Calculated properties

rock-salt TaC (Fm-3m), neutral Ta vacancy, 32-atom cell by GGA-PBE => average DOS within approximately ±0.4 eV of the Fermi level 0.320 states/eV per atom
RhCuAl2 (P4/mmm, #123) by GGA-PBE => average DOS within approximately ±0.4 eV of the Fermi level 0.332 states/eV per atom
SnSiGe2 (R3m, #160), substitutional B on the Si site, 1 of 7 replaced by GGA-PBE => average DOS within approximately ±0.4 eV of the Fermi level 0.123 states/eV per atom
rock-salt titanium carbide (Fm-3m, #225) by SCAN => average DOS within approximately ±0.4 eV of the Fermi level 0.137 states/eV per atom
LiPdAl2 (Fm-3m, #225), substitutional Mn on the Li site, 1 of 8 replaced by GGA-PBEsol => average DOS within approximately ±0.4 eV of the Fermi level 0.279 states/eV per atom
Hf2WTi2C5 (R3m, #160), substitutional B on the C site (site 1 of 5), x_B = 20% by revPBE => average DOS within approximately ±0.4 eV of the Fermi level 0.313 states/eV per atom
R8 tin by GGA-PBEsol => average DOS within approximately ±0.4 eV of the Fermi level 0.262 states/eV per atom
NbIn3N4 (Pm-3m, #221), neutral antisite Nb on the In sublattice, cell size N_atoms = 32 by GGA-PBEsol => average DOS within approximately ±0.4 eV of the Fermi level 0.314 states/eV per atom
MgCu2-type BaPd2, substitutional Ag on the Pd site, 1 of 16 replaced by SCAN (remark: doubtful) => average DOS within approximately ±0.4 eV of the Fermi level 0.301 states/eV per atom
V2AlC MAX phase (P63/mmc), Zn substituting for Al, 25% Zn by GGA-PBE => average DOS within approximately ±0.4 eV of the Fermi level 0.583 states/eV per atom
InAlAs2 (P-3m1), Sn substituting for As, 25% Sn by r²SCAN => average DOS within approximately ±0.4 eV of the Fermi level 0.295 states/eV per atom
C15 KBi2 by vdW-DF-cx (remark: doubtful: the k-mesh, or the interpolation on it, may be too coarse) => average DOS within approximately ±0.4 eV of the Fermi level 0.331 states/eV per atom